DFT results

- triclinic Al5 As5 Sc1 Se1 [P1]: AM05 (remark: doubtful: it includes the strain energy of another functional's geometry) E$_{mix}$ (ref. Sc$_6$As$_5$Se and Al$_6$As$_5$Se, both C2/m) 44.76 meV atom⁻¹